Simulation summary

Q: What does LAK on r2SCAN geometries give for an In atom (bonded to 5 O; 3.55 Å from the defect) at interstitial H (charge -1; as H on metal; nearest metals Zn at 1.6 Å, Zn at 1.7 Å, In at 3.1 Å, In at 3.4 Å and Zn at 3.4 Å) in amorphous phase of In-Ga-Zn-O with 5:1:6 cation stoichiometry (remark: such values missed their lab check, which had only other elements; a learned potential made the glass; usually not the lowest form at this charge; includes a lasting rearrangement of the glass)?
A: The QCC C_Q for In-115 is -208 MHz.

Task: estimate the r2SCAN result for an In atom (bonded to 4 O and 1 H; to 4 O without the defect; 1.81 Å from the defect) at an O vacancy with one H 3.5 Å away (charge -1; as H on metal; the missing O was bonded to 3 In and 1 Ga; the metals nearest to the vacant site are In at 1.6 Å, In at 1.8 Å, In at 2.2 Å, Zn at 3.5 Å and Ga at 3.6 Å) in InGaZnO4 in the amorphous phase (remark: such values missed their lab check, which had only other elements; a learned potential made the glass; metals trap two of the electrons, and in HSE06 such forms are almost never as stable as charge +1).
Answer: QCC C_Q for In-115 -189 MHz and η (EFG) 0.25